- Pb₂Bi₂Te₅ (P-3m1, no. 164), DFT-r2SCAN optimised crystal structure: HSE06 + Boltzmann transport with a constant mean free path (remark: the same calculation in r2SCAN missed its lab check; without dispersion, so weakly bound layers or chains may lie too far apart; its Fermi surface is small, so slight doping could change this greatly; it has a gap, or nearly one, in some functional, so may be no metal; this method found a gap on its coarse mesh, which may be false; so anisotropic that a polycrystal's value can lie far from the mean) ordinary low-field Hall coefficient R_H for B ∥ a at 295 K (negative for electrons) 288 ×10⁻¹⁰ m³/C, low-field ordinary R_H (295 K, H ∥ c) 29.4 ×10⁻¹⁰ m³/C, ordinary Hall effect (OHE) coefficient averaged over orientations at 295 K (weak field, negative for electrons) 202 ×10⁻¹⁰ m³/C
- InGaZnO4 (P2/m), Zn on Ga's site next to interstitial H, Ga and Zn ordered in rows, charge 0, Cs symmetry, local vibrational mode: the 2nd highest of 3, a bend or wag of H across its bond to O: r2SCAN fractional contribution of the defect's hydrogen atom to the kinetic energy of the mode 0.93
- CaCu₂Ge₂ (I4/mmm, no. 139), DFT-r2SCAN optimised crystal structure: LAK resistivity–mean free path product for transport along a, constant-λ approximation 14.6 ×10⁻¹⁶ Ω m², ρλ along the c axis at constant λ 9.89 ×10⁻¹⁶ Ω m², resistivity × mean free path (constant MFP, based on direction-averaged conductivity) 12.6 ×10⁻¹⁶ Ω m²
- Cu (Fm-3m, no. 225), substitutional Ti-Ti pair on Cu sites, 4.40 Å pair in a 108-site cell, parent sites 4.37 Å apart, 2 host atoms common to both first shells: RPBE on rescaled r²SCAN geometries (remark: the same calculation in r2SCAN missed its lab check on indium's pairs in Cu and Ag; the interaction reaches far, so further shells and periodic images may matter) pair binding energy (positive when binding is favorable) 0.116 eV